Formula; Space group; System; Method; Result
trigonal RbLiPtF6; P-31c; -; PBEsol; bulk elastic modulus 26 GPa
monoclinic FeMnSe3; P21/m; -; PET-OMat-S (machine-learned potential); wavenumber of the lowest-lying optical phonon at the Brillouin zone centre (negative if imaginary) 70.97 cm⁻¹
orthorhombic ordered Cu2Cd0.5Hg0.5Br4; Amm2; -; LDA; atomic volume 24.3 Å^3/atom
high-pressure clinoenstatite (MgSiO3); C2/c; +2% biaxial strain in the (100) plane; rigid-ion Morse (force field); mean in-plane normal stress in the tension-positive convention 3.718 GPa